Computed values

Crystal  Space group  Case  Method  Remark  Ionization potential [eV]  measured
CdZnSe2  P3m1  (11-20) surface, 4.1 Å film  PBEsol  -  5.98  -
lanthanum lutetium oxide  -  (11$\bar{2}$0)-oriented film, ~8 Å thick, indexed on the ordered crystal's axes  RPBE  -  3.94  -
ordered Sc$_{0.5}$In$_{0.5}$N  P4/mmm  (110) face, slab thickness = 11.5 Å  LDA  -  4.00  -
wurtzite AlN  P63mc  (11-20) surface, 6.3 Å film  PBE  -  5.83  AlN (P63mc): ionisation energy 9.5 eV (air-exposed epitaxial film, unchanged after sputter and anneal, synchrotron ARUPS)
CaBiS$_2$F  P4/nmm  2D sheet, 2 ML  PBEsol+D3(BJ)  -  4.98  -
In2GaN3  Cmc21  (100) surface, 5.2 Å film  PBE  -  4.89  -
BiSbSe$_3$  R3m  2D sheet, 2 ML  PBE+D3(BJ)  doubtful  5.32  -
CaZn$_2$Sb$_2$  P$\bar{3}$m1  (11$\bar{2}$0) face, slab thickness = 6.7 Å  PBE  -  4.07  -
GeSi3  P3m1  (11-20) surface, 7.7 Å film, hydrogen-capped  PBE  -  4.81  -
Cd$_2$ZnSTe$_2$  P3m1  (11$\bar{2}$0) face, slab thickness = 8.6 Å  LDA  -  5.58  -
thortveitite-type magnesium diarsenate  -  (110) face, slab thickness = 15.5 Å  PBE  doubtful: the cells may differ in a second way, such as a distortion that only some of them made, so their differences needn't come from the stated change  7.60  -
Al5P2As3  R3m  (11-20) surface, 5.9 Å film  r2SCAN  -  5.64  -
anhydrite (anhydrous calcium sulfate)  -  (100) face, slab thickness = 10.5 Å  r2SCAN  -  7.75  -
wurtzite beryllium monoxide  P6$_3$mc  (11$\bar{2}$0) face, slab thickness = 10.8 Å  PBEsol  -  7.38  -
NaBiS2  R-3m  (11-20) surface, 8.1 Å film  revTPSS  -  4.87  -
Cd2HgSeTe2  Imm2  (010) surface, 6.9 Å film  PBE  -  5.21  -